DFT results

r2SCAN meta-GGA gives 6H-SiC(000-1) covered by ScNi$_{2}$ an interface energy E$_{int}$ of 1.17 J/m^2.
r2SCAN meta-GGA gives GaP(001) covered by Zr$_{3}$Au an interface energy E$_{int}$ of -0.36 J/m^2.
r2SCAN meta-GGA predicts that Si(110) covered by HfSi$_{2}$, with interfacial Mo has an interface energy E$_{int}$ of 0.98 J/m^2.
r2SCAN meta-GGA gives ZnSe(110) covered by SrSi an interface energy E$_{int}$ of -1.27 J/m^2.